Compound & Space group & System & Method & Cleaving energy [J/m2] \\
\hline
AsP & #166 & ultrathin sheet, 3 monolayers & BEEF-vdW & 0.20 \\
ordered Cd$_{0.5}$Hg$_{0.5}$Te & #14 & ultrathin sheet, 3 monolayers & PET-OMat-S+D3(BJ) (machine-learned potential) & 0.44 \\
hafnium sulfide HfS$_{2}$ & #166 & ultrathin sheet, 1-layer slab & r2SCAN+D3(BJ) & 0.31 \\
TaSe$_{2}$H & #160 & ultrathin sheet, 2 monolayers & r2SCAN+D3(BJ) & 0.43 \\